[HSEsol] Sc4PdGa3 [No. 25], substitutional tantalum on the scandium site (Ta_Sc) (next to 7 Ga), substitution level 1/16: average DOS within approximately ±0.4 eV of the Fermi level = 0.534 states/eV per atom
[DFT (PBEsol)] Y4Ag3Zn [No. 123]: average DOS within approximately ±0.4 eV of the Fermi level = 0.860 states/eV per atom
[MS-B86bl] ZrAl17B36 [No. 166]: average DOS within approximately ±0.4 eV of the Fermi level = 0.106 states/eV per atom
[BEEF-vdW] Nb5Pt [No. 2]: average DOS within approximately ±0.4 eV of the Fermi level = 0.856 states/eV per atom
[r²SCAN+rVV10] Ca2TiPt3Si4 [No. 21], substitutional copper on the platinum site (Cu_Pt) (4-fold site), substitution level 1/9: average DOS within approximately ±0.4 eV of the Fermi level = 0.423 states/eV per atom
[r2SCAN meta-GGA] La3CuAl3Si2 [No. 157], substitutional gallium on the silicon site (Ga_Si), substitution level 1/6: average DOS within approximately ±0.4 eV of the Fermi level = 0.453 states/eV per atom
[r2SCAN meta-GGA] Ta2MoN3 [P-6m2], C substituting for N (next to 6 Ta), 1 in 12: average DOS within approximately ±0.4 eV of the Fermi level = 0.272 states/eV per atom
[HSE06 hybrid DFT] LaY4Al5 [No. 123], neutral antisite yttrium on the aluminum sublattice (Y_Al) (14-fold site), 40-site supercell: average DOS within approximately ±0.4 eV of the Fermi level = 0.461 states/eV per atom
[HSE12s] Hf2ZrNi2Si3 [No. 12]: average DOS within approximately ±0.4 eV of the Fermi level = 0.384 states/eV per atom
[DFT (PBEsol)] gamma-TiAl [P4/mmm], Ni substituting for Al, 1 in 16: average DOS within approximately ±0.4 eV of the Fermi level = 0.918 states/eV per atom
[HSE12s] Ta5Nb2C7 [No. 166], substitutional chlorine on the carbon site (Cl_C) (site 3 of 4), doped with 4.76% chlorine: average DOS within approximately ±0.4 eV of the Fermi level = 0.267 states/eV per atom
[WC] Nb7C3N4 [No. 187], substitutional boron on the carbon site (B_C) (site 2 of 2), doped with 16.7% boron: average DOS within approximately ±0.4 eV of the Fermi level = 0.478 states/eV per atom